We ran an optimally tuned hybrid (PBE-based) on YI3 [P63/mmc] and found that its tuned share of exact exchange at short range is 45.2 % and its spread of the Wannier function that it's tuned on is 2.38 Å².
When LuAlO3 [Pnma, no. 62] is calculated with an optimally tuned hybrid (PBE-based), the tuned share of exact exchange at short range is 31.5 % and the spread of the Wannier function that it's tuned on is 1.06 Å².
When LiInP2Se6 [P-31c, no. 163] is calculated with an optimally tuned hybrid (PBE-based), the tuned share of exact exchange at short range is 34.2 % and the spread of the Wannier function that it's tuned on is 4.39 Å².
When TlMgVO4 [R3, no. 146] is calculated with an optimally tuned hybrid (PBE-based), the tuned share of exact exchange at short range is 21.6 % and the spread of the Wannier function that it's tuned on is 1.13 Å².
We ran an optimally tuned hybrid (PBE-based) on TlCuHfSe3 [Cmcm, no. 63] and found that its tuned share of exact exchange at short range is 23.5 % and its spread of the Wannier function that it's tuned on is 0.72 Å².
When PbHfO4 [I41/a] is calculated with an optimally tuned hybrid (PBE-based), the tuned share of exact exchange at short range is 21.6 % and the spread of the Wannier function that it's tuned on is 1.45 Å².
We ran an optimally tuned hybrid (PBE-based) on KMgBi [P4/nmm, no. 129] and found that its tuned share of exact exchange at short range is 35.2 % and its spread of the Wannier function that it's tuned on is 3.83 Å².
We ran an optimally tuned hybrid (PBE-based) on RbCaAs [P4/nmm] and found that its tuned share of exact exchange at short range is 32.9 % and its spread of the Wannier function that it's tuned on is 3.62 Å².
We ran an optimally tuned hybrid (PBE-based) on vacancy-ordered double perovskite Rb2SnBr6 [Fm-3m, no. 225] and found that its tuned share of exact exchange at short range is 41.2 % and its spread of the Wannier function that it's tuned on is 2.64 Å².
When CsCuBr2 [C2/c, no. 15] is calculated with an optimally tuned hybrid (PBE-based), the tuned share of exact exchange at short range is 31.3 % and the spread of the Wannier function that it's tuned on is 1.91 Å².
We ran an optimally tuned hybrid (PBE-based) on LiSrAlF6 [F-43m, no. 216] and found that its tuned share of exact exchange at short range is 47.2 % and its spread of the Wannier function that it's tuned on is 0.57 Å².
We ran an optimally tuned hybrid (PBE-based) on AgGaP2Se6 [P-31c, no. 163] and found that its tuned share of exact exchange at short range is 30.4 % and its spread of the Wannier function that it's tuned on is 2.59 Å².
We ran an optimally tuned hybrid (PBE-based) on AlHTe [Pmn2_1, no. 31] and found that its tuned share of exact exchange at short range is 36.8 % and its spread of the Wannier function that it's tuned on is 2.90 Å².
We ran an optimally tuned hybrid (PBE-based) on Ca2RuH4 [Cmcm, no. 63] and found that its tuned share of exact exchange at short range is 12.4 % and its spread of the Wannier function that it's tuned on is 5.86 Å².
We ran an optimally tuned hybrid (PBE-based) on Mg2SeS [R-3m] and found that its tuned share of exact exchange at short range is 37.1 % and its spread of the Wannier function that it's tuned on is 2.26 Å².
When Cs2MgHgF6 [Fm-3m] is calculated with an optimally tuned hybrid (PBE-based), the tuned share of exact exchange at short range is 39.7 % and the spread of the Wannier function that it's tuned on is 0.60 Å².
When cubic perovskite CsCaF3 [Pm-3m, no. 221] is calculated with an optimally tuned hybrid (PBE-based), the tuned share of exact exchange at short range is 43.6 % and the spread of the Wannier function that it's tuned on is 1.30 Å².
When Sr2SiS4 [P2_1/m, no. 11] is calculated with an optimally tuned hybrid (PBE-based), the tuned share of exact exchange at short range is 35.3 % and the spread of the Wannier function that it's tuned on is 2.03 Å².
When RbYW2O8 [P4/nnc, no. 126] is calculated with an optimally tuned hybrid (PBE-based), the tuned share of exact exchange at short range is 25.7 % and the spread of the Wannier function that it's tuned on is 1.06 Å².
We ran an optimally tuned hybrid (PBE-based) on Ba2HfO4 [I4/mmm, no. 139] and found that its tuned share of exact exchange at short range is 24.2 % and its spread of the Wannier function that it's tuned on is 1.57 Å².
When La2BiI5 [C2/m, no. 12] is calculated with an optimally tuned hybrid (PBE-based), the tuned share of exact exchange at short range is 20.7 % and the spread of the Wannier function that it's tuned on is 5.05 Å².
We ran an optimally tuned hybrid (PBE-based) on Na3PSe4 [P-42_1c, no. 114] and found that its tuned share of exact exchange at short range is 36.8 % and its spread of the Wannier function that it's tuned on is 3.52 Å².
We ran an optimally tuned hybrid (PBE-based) on TlAgHgTe2 [Cmc21] and found that its tuned share of exact exchange at short range is 23.8 % and its spread of the Wannier function that it's tuned on is 4.16 Å².
When CaSbO2Cl [P2_1/m, no. 11] is calculated with an optimally tuned hybrid (PBE-based), the tuned share of exact exchange at short range is 40.1 % and the spread of the Wannier function that it's tuned on is 1.69 Å².
When CaGaSiN3 [Cc, no. 9] is calculated with an optimally tuned hybrid (PBE-based), the tuned share of exact exchange at short range is 24.2 % and the spread of the Wannier function that it's tuned on is 1.53 Å².
When K3TlO3 [C2/m, no. 12] is calculated with an optimally tuned hybrid (PBE-based), the tuned share of exact exchange at short range is 21.1 % and the spread of the Wannier function that it's tuned on is 1.25 Å².
We ran an optimally tuned hybrid (PBE-based) on MgBe2As2 [P-3m1, no. 164] and found that its tuned share of exact exchange at short range is 28.6 % and its spread of the Wannier function that it's tuned on is 2.91 Å².
When LiAu2Cl3 [C222_1, no. 20] is calculated with an optimally tuned hybrid (PBE-based), the tuned share of exact exchange at short range is 38.1 % and the spread of the Wannier function that it's tuned on is 2.39 Å².
When Sr14(O2)15 [P-1, no. 2] is calculated with an optimally tuned hybrid (PBE-based), the tuned share of exact exchange at short range is 36.7 % and the spread of the Wannier function that it's tuned on is 1.89 Å².
We ran an optimally tuned hybrid (PBE-based) on Cu3PSeS3 [Pmn2_1, no. 31] and found that its tuned share of exact exchange at short range is 24.6 % and its spread of the Wannier function that it's tuned on is 3.89 Å².
We ran an optimally tuned hybrid (PBE-based) on Tl2BrCl [Fm-3m] and found that its tuned share of exact exchange at short range is 36.4 % and its spread of the Wannier function that it's tuned on is 2.70 Å².
When BGO (Bi4Ge3O12) is calculated with an optimally tuned hybrid (PBE-based), the tuned share of exact exchange at short range is 24.9 % and the spread of the Wannier function that it's tuned on is 1.00 Å².